Calculated properties

When a Si dangling bond (three O back-bonds) near the interface of nitrided SiO2 on Si0.75Ge0.25(110), the Si0.75Ge0.25 being strained to Si (6.1 Å into the amorphous SiO2 from interface 1, total charge 0, reaction: Si• + HF → Si-F + H) is calculated with HISS (remark: one path at one site in one model; not checked against measurements), the reaction energy from separated reactants to separated products is -1.12 eV.

When interstitial C at the threading edge (a-type) dislocation in silicon carbide (SiC) (#186) (polytype 4H, 1/3⟨11-20⟩(1-100) slip system, ξ = [0001], minimum-energy core among those found, linear defect density of 1 per 10.1 Å) is calculated with DFT-r2SCAN (remark: not checked against measurements), the transition level above the bulk valence band (+1/0, at the core) is 0.76 eV, the transition level above the bulk valence band (+2/+1, in the bulk) is 0.62 eV, the transition level above the bulk valence band (+1/0, in the bulk) is 1.12 eV, the transition level above the bulk valence band (0/-1, in the bulk) is 2.22 eV and the transition level above the bulk valence band (-1/-2, in the bulk) is 2.35 eV.

When zirconium nitride (ZrN) (#225) (biaxial tension, ε_xx = ε_yy, σ_zz = 0, z ⊥ (110)) is calculated with DFT-r2SCAN (remark: past the first instability in r2SCAN), the mean in-plane true stress (at 10% biaxial strain) is 36.7 GPa, the mean in-plane true stress (at 12% biaxial strain) is 41.0 GPa, the mean in-plane true stress (at 14% biaxial strain) is 44.4 GPa, the mean in-plane true stress (at 16% biaxial strain) is 47.0 GPa, the mean in-plane true stress (at 18% biaxial strain) is 48.9 GPa and the mean in-plane true stress (at 20% biaxial strain) is 50.1 GPa.

When the reaction Rh(acac)(CO)2(g) + 9/2 chd(g) → Rh(s) + 9/2 C6H6(g) + 4 CO(g) + 2 H2(g) + 3 CH4(g) (acac: acetylacetonate, chd: 1,3-cyclohexadiene) is calculated with ωB97M-V with measured sublimation enthalpies (remark: this method missed its lab check), the reaction enthalpy at 298 K is -1.69 eV.

We ran DD-r2SCAN on a complex of a Ga-site vacancy and a Sn-on-Ga substitution in IGZO (InGaZnO4) (#10) (cation-ordered structure, total magnetic moment 1 μB for q = +1 and 2 μB for q = 0, metastable configuration at q = +1) (remark: may be a broken-symmetry spin state; one charge is never the lowest (negative U); the spin is unsure; such values missed their lab check) and found that its emission width at 0 K (electron capture at charge +1) is 0.49 eV.

When the ligand transfer F* + Zn(acac)2 → acac* + ZnF(acac), which hands acac to a top Si atom (originally bonded to 3 O and 1 F) on α-cristobalite SiO2(101) with an F coverage of 4.9 nm⁻² (1.63 nm² slab cell) is calculated with HSE06-D3(BJ)//r2SCAN+rVV10 (remark: not checked against measurements), the adsorption energy before reaction (negative if bound) is -0.64 eV and the reaction energy (from the separated reactants to the separated products) is 0.94 eV.

When an As3≡Ga• dangling bond near the Al2O3/In0.5Ga0.5As(110) interface (1.2 Å into the In0.5Ga0.5As from interface 1, the upper (110) face of In0.5Ga0.5As against Al2O3, total charge 0, reaction: Ga• + H2 → Ga-H + H) is calculated with HISS (remark: one path at one site in one model; not checked against measurements), the reaction energy from separated reactants to separated products is 1.47 eV.

When the reaction Si-N-H* + Ti(NMe2)4 → Si-N-Ti(NMe2)3* + HNMe2 (next cycle's ligand exchange; following N-H* + SiCl4 → N-SiCl3* + HCl and then N-SiCl3* + NH3 → N-SiCl2(NH2)* + HCl and then N-SiCl2(NH2)* + NH3 → N-SiCl(NH2)2* + HCl and then N-SiCl(NH2)2* + NH3 → N-Si(NH2)3* + HCl; the grafted Si is bonded to one NH of the surface) on β-Si3N4(0001) terminated with 6.0 NH2 and 6.0 NH groups per nm² (A_cell = 1.50 nm²) is calculated with HSE06-D3(BJ)//r2SCAN+rVV10, the calculated gap of the thin slab with its surface states (before the step) is 4.11 eV, the highest occupied level of the slab (before the step, relative to vacuum) is -4.96 eV, the lowest unoccupied level of the slab (before the step, relative to vacuum) is -0.84 eV, the calculated gap of the thin slab with its surface states (at the transition state) is 3.82 eV, the calculated gap of the thin slab with its surface states (after the step, with any gaseous product gone) is 4.13 eV and the highest occupied level of the slab (after the step, with any gaseous product gone, relative to vacuum) is -5.02 eV.

When an O atom (of a hydroxyl; neighbours Ga at 1.89 Å (which has 4 O), Ga at 1.92 Å (4 O); H at 0.972 Å; 0.97 Å from the defect) at interstitial H (charge +1; as a hydroxyl; nearest metals Ga at 2.4 Å, Ga at 2.5 Å, Ga at 2.9 Å, Ga at 3.1 Å and Zn at 3.3 Å) in Ga-Zn-O in the amorphous phase (Ga:Zn at. ratio 5:1) is calculated with r2SCAN with a full core hole (remark: such values missed their lab check; a learned potential made the glass), the shift of the onset of the O K-edge absorption (relative to the same atom without the defect) is 1.95 eV and the shift of the centroid of the O K-edge absorption (relative to the same atom without the defect) is 0.94 eV.

We ran PBEsol ΔSCF on r2SCAN+rVV10 geometries on an In atom (in C2H6In; bonded to 2 C, and to 2 O of the surface) of the adsorbed product of the step O-H* + InMe3 → O-InMe2* + CH4 on hydroxylated (0001) slab of hexagonal La2O3 (OH coverage: 10.0 nm⁻²) (surface concentration Γ = 0.83 nm⁻²) (remark: its lab check passed, but had no case like this; one of several forms of this termination; the surface is metastable, as it has a lower form; its calibration, in a metal, may not carry over; the product may have lower forms; a little less sure, as it converged slowly) and found that its core-level In 3d5/2 binding energy (from the vacuum level of the adsorbate-free surface, calibrated to one measured line) is 448.14 eV.

We ran r2SCAN ΔSCF on an In atom (with a share of the trapped electrons; neighbours O at 2.17, 2.20, 2.23, 2.24 and 2.24 Å; nearest metal Zn at 3.17 Å; 2.1 Å from the defect) at an O vacancy (charge 0; the missing O was bonded to 2 In and 2 Zn; nearest metals Zn at 1.7 Å, In at 2.1 Å, In at 2.1 Å, Zn at 2.7 Å and Zn at 3.3 Å) in amorphous In-Zn oxide (In:Zn = 1:2) (remark: not checked against measurements; a learned potential made the glass; it may ionize in a larger cell) and found that its core-level In 3d binding-energy shift (relative to its element's mean in the defect-free film) is -0.07 eV.

We ran HISS on an In vacancy near the interface of Al2O3 on In-terminated InP(001) (1.2 Å into the InP from interface 1, the upper cation-terminated (001) face of InP against Al2O3, at a site bonded to 2 O + 2 P) (remark: one site in one model; the same calculation in HSE06 missed its lab check) and found that its effective correlation energy U (charge -2) is 0.14 eV.

When Zr on Si's site in TiSi (Pnma) (rich limits set by the pure elements or spontaneous vacancies, ignoring other compounds) is calculated with DFT-r2SCAN (remark: not checked against measurements), the solution energy (Ti-rich, Zr from bulk Zr) is 2.20 eV and the solution energy (Si-rich, Zr from bulk Zr) is 3.81 eV.

When the NiSi(010) surface step CH2CHCH(ad) → CHCHCH(ad) + H(ad) (Ni/Si-terminated, cell edges b < a < c) is calculated with r2SCAN+rVV10//rev-vdW-DF2 (remark: the same calculation in rev-vdW-DF2 missed its lab check), the activation barrier from the adsorbed reactant is 1.09 eV.

When an In atom (bonded to 5 O at 2.02 to 2.26 Å) in In-Zn-O in the amorphous phase (In:Zn at. ratio 1:5) (sample 6, generated by quenching, no defect introduced) is calculated with HSE06 on r2SCAN geometries (remark: such values missed their lab check, which had only other elements; a learned potential made the glass), the quadrupole coupling C_Q of ¹¹⁵In is -302 MHz.

When the reactant adduct of the vapor-phase abstraction step In(CH3)3 + NH2 → In(CH2)(CH3)2 + NH3 (doublet state) is calculated with r2SCAN-D4//ωB97X-D3(BJ) (remark: not checked against measurements), the enthalpy at 298 K relative to the separated reactants is -80.6 kJ/mol.

We ran RPBE//rev-vdW-DF2 on N2H4 adsorbed on a Ru(0001) slab already carrying 1.3 chd per nm² (1.59 nm² cell, chd: 1,3-cyclohexadiene) (remark: the same calculation in rev-vdW-DF2 missed its lab check on clean surfaces; the search may have missed a lower arrangement of the layer; the clean surface's cell may differ in width) and found that its change in adsorption energy from the clean surface (positive if weaker) is 0.34 eV.

We ran a mean-field microkinetic model on RPBE//rev-vdW-DF2 (worse than guessing on published processes) on the thermal ALD cycle Mo(C6H6)2 / purge / N2O / purge for Mo on Mo(110) (doses: 10 Pa for 2 s then 100 Pa for 10 s, with 5 s purges) (remark: this model missed its lab check; the model has no sink for the precursor's carbon, so any that stays limits growth; saturation is unsure, as dense layers rebuild the surface; no growth of Mo, with solid Mo4O11 favoured; that may be false, as this functional puts deposition too far uphill; the lack of growth may be false, as a ligand can't leave in the model) and found that its net Mo growth per cycle (200 °C) is 0.00 atoms/nm².

We ran PBEsol on HSE06 geometries on a complex of H at an interstitial site and a Sn-on-Ga substitution in zinc-blende gallium arsenide (#216) (charge +1, spin 1/2, about C3v symmetry, nucleus: Ga with 4 As at 2.45 to 2.47 Å, 6.91 Å from the atom with the most spin, mean of 3 alike) (remark: this charge is never the stable one; the isotropic part lacks core polarization) and found that its isotropic ⁶⁹Ga hyperfine coupling a is 12.9 MHz and its axial ⁶⁹Ga hyperfine coupling b (A∥ = a + 2b) is 0.61 MHz.

We ran HISS on interstitial hydrogen in amorphous indium gallium tin oxide (In:Ga:Sn = 4:1:1) (18 sites able to capture electrons sampled, E_F − E_CBM = 0) (remark: a learned potential made the glass; not checked against measurements) and found that its share of sites whose stable charge is +1 is 100 %.

We ran rev-vdW-DF2//r2SCAN+rVV10 on initially bare tetragonal SrTiO3(001), TiO2-ended, after replacing 7.4 O per nm² by 2 F each (1.21 nm² cell) (remark: a rebuilt layer, which a real surface needn't reach; the slab may be too thin) and found that its shift of the vacuum level from the unmodified surface (against the potential deep in the slab) is -0.07 eV.

We ran HISS on an O vacancy near the SiO2/Al0.25Ga0.75N interface, polar faces of Al0.25Ga0.75N (amorphous SiO2 on Al0.25Ga0.75N(000-1) (N face), interface no. 2, 5.8 Å from the interface into the SiO2, site with 2 Si nearest neighbours) (remark: one site in one model; a nearby site is lower; a lower state of another sort isn't counted; not converged with the cell's size; the same calculation in HSE06 missed its lab check) and found that its transition level above valence band of Al0.25Ga0.75N (+2/0) is 1.72 eV.

When aqueous PAA/HF oxidation of the Si-H bond, with Si(SiH3)2F-H as a cluster model of silicon (3 additional explicit water molecules, 1 M preassociated etchant, stepwise oxidation) is calculated with LC-ωPBE-D3(BJ)/SMD//B3LYP-D4 (remark: this method missed its lab check), the Gibbs energy barrier at 25 °C (largest rise from the reactants or any minimum reached first) is 113.3 kJ/mol and the log10 of the Eyring rate per bond in s⁻¹ (25 °C, 1 mol/L of preassociated etchant) is -7.0.

We ran optB88-vdW//rev-vdW-DF2 on the dissociation of adsorbed SiH2Cl2 into adsorbed SiH2Cl and Cl on the Nb-covered, Si-terminated NbSi2(10-12) surface (16.9 Nb nm⁻²) (slab cell with a surface area of 1.53 nm²) (remark: the same calculation in rev-vdW-DF2 missed its lab check on clean surfaces' barriers; the surface itself rearranges; an adsorbed state may be short-lived; it may split as it lands; the layer has a lower arrangement that the search missed; the layer is metastable; further bonds break past the saddle) and found that its activation barrier from the adsorbed reactant is 0.01 eV.